Computed values

| compound | system | method | remark | result |
|---|---|---|---|---|
| bare Ge(100)-p(2×2), buckled-dimer reconstruction | reaction Ti(NMe2)4 → Ti(NMe2)3* + NMe2* (dissociative adsorption), 1.28 nm² cell | rev-vdW-DF2//r2SCAN+rVV10 | r2SCAN+rVV10 missed its lab check on barriers; a higher saddle may lie on the way; the saddle covers only a later part of the step; the saddle covers only part of the step | reverse barrier 0.41 eV |
| hydroxylated α-Al2O3(0001), with 15.3 bridging OH per nm² | reaction O-H* + Ga(NMe2)3 → O-Ga(NMe2)2* + HNMe2 (first ligand exchange), 1.37 nm² cell | rev-vdW-DF2//r2SCAN+rVV10 | r2SCAN+rVV10 missed its lab check on barriers; a lower path may exist; other bonds change too | reverse barrier (from the adsorbed products) 0.64 eV; overall barrier (largest rise from any state to a later one, desorption included) 0.64 eV |